Calculated properties

hydroxylated α-cristobalite SiO₂(101) (single silanols, 4.9 OH/nm²), surface O atom (bonded to H and Si, and to Zr of the adsorbate; donating an H bond to O; 0.1 Å below the adsorbate-free surface's top heavy atom) beside intact adsorbed ZrCl4, coverage 0.61 per nm²; PBEsol ΔSCF on r²SCAN+rVV10 geometries (remark: its lab check passed, but had no case like this); O 1s binding energy (referenced to the vacuum level of the adsorbate-free surface, calibrated to one measured line) 539.07 eV; O 1s binding energy shift relative to the substrate peak 1.13 eV